Simulation summary

- FeSb2 (I4/mcm): PBEsol net spin moment 0.65 μB/atom
- IrPdO4 (Cmmm): LDA+SOC net spin moment 0.00 μB/atom